Q: What does DFT (PBEsol) give for Ge7Si5 (Cm) (-1.2% biaxial strain in the (001) plane)?
A: The energy relative to the unstrained cell is 3.286 meV/atom and the mean in-plane stress, positive in tension is -2.036 GPa.

Q: What does GFN1-xTB (tight binding) give for W2MoS3Se3 (Cm) (ε_biax = -1.5% in the (001) plane)?
A: The energy relative to the unstrained cell is 5.248 meV/atom and the mean in-plane stress, positive in tension is -3.193 GPa.

Task: estimate the PET-OMAD-S+D3(BJ) (machine-learned potential) result for SbSeI (Pnma) (-1.2% biaxial strain in the (100) plane).
Answer: energy relative to the unstrained cell 1.578 meV/atom and mean in-plane stress, positive in tension -0.779 GPa

Q: What does DFT-LDA give for Mg4SSeTe2 (P-42m) (-1% biaxial strain in the (001) plane)?
A: The energy relative to the unstrained cell is 0.718 meV/atom and the mean in-plane stress, positive in tension is -0.403 GPa.

Task: estimate the MACE-MPA-0 (machine-learned potential) result for Mg2AsI (R3m) ([11-20] axis strained uniaxially by -3%).
Answer: energy relative to the unstrained cell 3.816 meV/atom and uniaxial stress, positive in tension -1.250 GPa

Q: What does rev-vdW-DF2 give for W2Mo2SeTe7 (Pm) (uniaxial strain ∥ [010]: -1.5%, transverse dimensions constant)?
A: The energy relative to the unstrained cell is 2.556 meV/atom and the uniaxial stress, positive in tension is -2.164 GPa.

Task: estimate the PET-MAD-S 1.6 (machine-learned potential) result for ZnSnPAs (I212121) (ε_biax = +1% in the (001) plane).
Answer: energy relative to the unstrained cell 1.481 meV/atom and mean in-plane stress, positive in tension 0.934 GPa

Task: estimate the r²SCAN+D3(BJ) result for AlN (+1.5% biaxial strain parallel to (0001), zero out-of-plane strain).
Answer: energy relative to the unstrained cell 7.733 meV/atom and mean in-plane stress, positive in tension 7.787 GPa

Task: estimate the PBE+D3(BJ) result for BiSbSe2Te (R3m) (ε_biax = +1.5% in the (0001) plane).
Answer: energy relative to the unstrained cell 3.034 meV/atom and mean in-plane stress, positive in tension 1.108 GPa

Task: estimate the PET-OMAD-S (machine-learned potential) result for tetragonal TaRu (ε_biax = +2% in the (110) plane).
Answer: energy relative to the unstrained cell 10.16 meV/atom and mean in-plane stress, positive in tension 4.959 GPa

Task: estimate the DFT (PBEsol) result for MgCdHF3 (Cmcm) (ε_biax = +1% in the (001) plane).
Answer: energy relative to the unstrained cell 0.770 meV/atom and mean in-plane stress, positive in tension 1.034 GPa

Task: estimate the DFT (PBEsol) result for AlSb ([001] axis strained uniaxially by -3%).
Answer: energy relative to the unstrained cell 4.288 meV/atom and uniaxial stress, positive in tension -1.528 GPa

Task: estimate the DFT (PBE) result for Mg3Al2N4 (C2/c) (ε_biax = +1% in the (100) plane).
Answer: energy relative to the unstrained cell 1.560 meV/atom and mean in-plane stress, positive in tension 2.294 GPa

Task: estimate the SevenNet-0 (machine-learned potential) result for ordered MnP0.5As0.5 (Pmc21) (ε_biax = +0.75% in the (001) plane).
Answer: energy relative to the unstrained cell 0.642 meV/atom and mean in-plane stress, positive in tension 1.072 GPa

Q: What does MACE-MPA-0 (machine-learned potential) give for Heusler Co2MnGa (Fm-3m) ([110] axis strained uniaxially by -1.5%)?
A: The energy relative to the unstrained cell is 1.995 meV/atom and the uniaxial stress, positive in tension is -3.536 GPa.

Task: estimate the PET-OMat-S (machine-learned potential) result for defect chalcopyrite CdAl2Te4 (ε_biax = -3% in the (001) plane).
Answer: energy relative to the unstrained cell 6.952 meV/atom and mean in-plane stress, positive in tension -1.149 GPa